DFT results

BiSb$_{3}$O$_{8}$ in C2, gap: HSE06, wavelength: 589, thickness: 500 by an independent-particle absorption spectrum (r2SCAN+rVV10, shifted to HSE06's gap) → Abbe number 25.5
HeAlF₃ in Pm3̄m, no. 221, gap: HSE06, wavelength: 157, thickness: 500 by an independent-particle absorption spectrum (r2SCAN+rVV10, shifted to HSE06's gap) → Abbe number 165.7
NaTbS2 in R-3m, gap: HSE06, wavelength: 589, thickness: 500 by an independent-particle absorption spectrum (PBE, shifted to HSE06's gap) → Abbe number 14.5
RbBF$_{4}$ in I4$_{1}$/amd, gap: HSE06, wavelength: 280, thickness: 500 by an independent-particle absorption spectrum (r2SCAN, shifted to HSE06's gap) → Abbe number 145.2